| crystal | symmetry | system | method | result |
|---|---|---|---|---|
| ZrPd2Cu | No. 59 | (121)-oriented surface | r2SCAN | surface energy 1.85 J/m² |
| Cs3Mg2Cl7 | No. 139 | - | r2SCAN+rVV10 | lowest optical vibration at Γ 36 cm⁻¹; highest vibration at Γ, with the longitudinal shift 313 cm⁻¹ |
| AlGeTe3 | No. 162 | - | HSE06+D3 | calculated least direct gap 1.55 eV; calculated band gap with spin-orbit coupling 1.13 eV; density 5.78 g/cm³; energy above competing phases -18 meV/atom |
| YInTe2 | No. 166 | - | HSEsol | formation energy -1.13 eV per atom |
| Cs4RhO5 | No. 11 | - | r2SCAN | largest atomic moment 0.35 μB; magnetisation 0.05 T |
| Cu2BeSnTe4 | No. 7 | - | r2SCAN+rVV10 | volume 26.6 Å³ per atom |
| ordered PbZr0.5Ti0.5O3 | No. 99 | (101)-oriented surface | r2SCAN | surface energy 0.99 J/m² |
| TiMn2B4 | No. 71 | - | r2SCAN | net magnetic moment 0.66 μB per atom |